Crystal; System; Method; Remark; Ground-state F partial charge from intrinsic atomic orbitals [e]
SiO₂/Si(001) (model 3); "added F atom (bonded to 1 Si at 1.58 Å; 4.1 Å into the amorphous SiO2 from the interface) at a Si dangling bond (backed by three O) with added F (charge 0; 3.9 Å into the amorphous SiO2 from the interface) in a stack"; DFT-HSE06; one small model of the interface; -0.55
amorphous SiO2 on amorphous InGaZnO4 (model 2); "added F atom (bonded to 1 Ga at 1.95 Å and 1 In at 2.14 Å with an angle of 144°; 3.5 Å into the amorphous InGaZnO4 from the interface) at an O vacancy with added 2 F (charge 0; 2.0 Å into the amorphous InGaZnO4 from the interface) in a stack"; DFT-HSE06; one small model of the interface; -0.52
amorphous HfO₂/amorphous In₂O₃ heterostructure; "added F atom (bonded to 2 In at 2.09 to 2.15 Å with an angle of 109°; 1.5 Å into the amorphous In2O3 from the interface) at an O vacancy with added 2 F (charge 0; 0.8 Å into the amorphous In2O3 from the interface) in a stack"; DFT-HSE06; one small model of the interface; -0.52